Calculated properties

| crystal | symmetry | case | method | density of electronic states g(E) within roughly 0.4 eV on either side of the Fermi level [states/eV per atom] |
|---|---|---|---|---|
| Ni3Sn4 | #166 | neutral Ni vacancy (next to 2 Ni and 6 Sn), periodic cell with 28 atoms | hybrid DFT (HSE06) | 0.311 |